Computed values

Within r2SCAN ΔSCF on r2SCAN+rVV10 geometries, a surface Zn atom (bonded to 3 O, and to N of the adsorbate; 0.1 Å above the adsorbate-free surface's top heavy atom) beside the adsorbed product of the step SiH3* → SiH2* + H* (earlier: SiH3(NiPr2) dissociates at its bond to NiPr2) on bare wurtzite ZnO(10-10) (coverage 0.75 per nm²) (remark: its lab check passed, but had no case like this; its calibration, in a metal, may not carry over; the product may have lower forms) is found to have an E$_B$(Zn 2p3/2) (adsorbate-free surface E$_{vac}$ = 0, calibrated to one experimental line) of 1025.98 eV.